DFT results

rhombohedral lanthanum aluminate in R-3c, H_{i} center; HSE06 (remark: shallow levels aren't counted); highest stable charge: 1 e; lowest stable charge: -1 e
beta-gallium oxide, Hf_{Ga}-V_{O} pair; HSE06 (remark: Hf_Ga–v_O(+3) is lower with its parts further apart; shallow levels aren't counted); highest stable charge: 3 e